The reaction Cu* + 2 HCl(g) + 2 PMe3(g) → Cu vacancy holding 2 H + CuCl2(PMe3)2(g) at a top Cu atom (originally bonded to 3 O) on CuO(111) at zero adsorbate coverage (lateral cell area of 1.39 nm²) was studied in HSE06-D3(BJ)//r2SCAN+rVV10 (remark: not checked against measurements; another spin state is close in energy; r2SCAN+rVV10 distorts this crystal's cell), where its overall reaction energy per removed atom equals -3.28 eV.